DFT results

MnP-type nickel monosilicide (Pnma) by HSE06 => lowest optical phonon at the zone centre (negative if imaginary) 158.9 cm⁻¹
half-Heusler NbFeBi by LDA => theoretical band gap 0.61 eV
orthorhombic Al4P2AsSb (Amm2), (001) in-plane biaxial strain of -0.75% by r2SCAN => lattice constant a 3.997 Å, lattice constant b 8.001 Å, lattice constant c 11.49 Å, density 3.314 g/cm³, mean distance to the nearest neighbour 2.423 Å, shortest distance from As to its first shell of neighbours 2.459 Å
tetragonal ZrTiPd (P4/nmm) by MACE-MPA-0 (machine-learned potential) => volume 18.2 Å³ per atom
trigonal AlBP2 (P3m1), at the lattice parameters of GaBP2 by HSE06 => theoretical smallest direct gap 1.644 eV
CaPdAl6 (P4/mmm), -2.4% biaxial strain in the (001) plane by SG4 (remark: doubtful) => energy relative to the unstrained cell 6.893 meV/atom
NaGaTe2 (P-3m1) by PET-OMat-S (machine-learned potential) => volume 28.5 Å³ per atom
orthorhombic K3RbCl4 (Cmmm) by GW (G0W0 from HSE06) => theoretical band gap 8.43 eV
monoclinic AlIn3P3Sb (Pm), -1.2% axial strain in the [100] direction by PET-MAD-S 1.6 (machine-learned potential) => lowest optical phonon at the zone centre (negative if imaginary) 50.22 cm⁻¹
orthorhombic KNa2P (Pmmn) by PBEsol => formation energy -0.29 eV per atom
monoclinic GeSi4 (C2/m) by GFN1-xTB (tight binding) => volume 22.5 Å³ per atom
monoclinic Ni3PdAg (C2/c) by r2SCAN => magnetic moment 0.50 μB per atom
tetragonal HfTiMnCo (P4mm) by r2SCAN => density 9.984 g/cm³, mean distance to the nearest neighbour 2.609 Å, lattice constant a 3.053 Å, lattice constant c 6.069 Å, mean distance from the Co site to its 14 nearest neighbours 2.825 Å
cubic copper selenophosphate (P-43m) by r2SCAN (remark: without LO-TO splitting) => highest zone-center phonon 316 cm⁻¹
tetragonal MnTlAl2 (I4/mmm) by HSE06 (remark: not the ground state) => magnetic moment 1.00 μB per atom
trigonal CdHg5Se3Te3 (P3m1) by HSE06 => theoretical band gap 0.00 eV